Simulation summary

clean Si(111)-2×2 with adatoms, band of the bend of SiH bonded to three Si (2 modes per cell) at the reacting site after the step GeH4(g) → GeH3* + H* (at an adatom and the nearest rest atom (bare Si and bare Si)), 1.5 nm² cell by r2SCAN+rVV10 (remark: the product may have lower forms) => harmonic wavenumber (intensity-weighted mean) 627 cm-1, harmonic wavenumber with D in place of H 468 cm-1